ordered Sc2Se0.5Te2.5 (R-3m, #166) / LDA / near-Fermi-level density of states (DOS, window half-width ≈ 0.2 eV): 0.106 states/eV per atom
AsAuBP (Pmm2, #25) / PBEsol / near-Fermi-level density of states (DOS, window half-width ≈ 0.2 eV): 0.196 states/eV per atom / ⟨vF⟩: 7.388 10⁵ m/s / polycrystalline shear modulus in the Voigt-Reuss-Hill approximation: 62.81 GPa / Young's modulus E in the Hill approximation: 160.8 GPa / Drude plasma energy ħω_p averaged over directions: 4.254 eV / direction-averaged ρλ: 20.75 10⁻¹⁶ Ω m²
AgAu2Ga2 (P-3m1, #164) / r²SCAN-L / near-Fermi-level density of states (DOS, window half-width ≈ 0.2 eV): 0.301 states/eV per atom
Al2Sb2Sr (R-3m, #166) / LDA / near-Fermi-level density of states (DOS, window half-width ≈ 0.2 eV): 0.037 states/eV per atom
ordered Rb0.5K0.5S3 (C2/m, #12) / r²SCAN / near-Fermi-level density of states (DOS, window half-width ≈ 0.2 eV): 1.018 states/eV per atom
AgNbRu3Ti (Amm2, #38) / LDA / near-Fermi-level density of states (DOS, window half-width ≈ 0.2 eV): 0.627 states/eV per atom
CrHfTi2 (Immm, #71) / r²SCAN / near-Fermi-level density of states (DOS, window half-width ≈ 0.2 eV): 1.069 states/eV per atom / ⟨vF⟩: 2.788 10⁵ m/s
CuGa2Ru (P4/mmm, #123) / MS1 / near-Fermi-level density of states (DOS, window half-width ≈ 0.2 eV): 0.431 states/eV per atom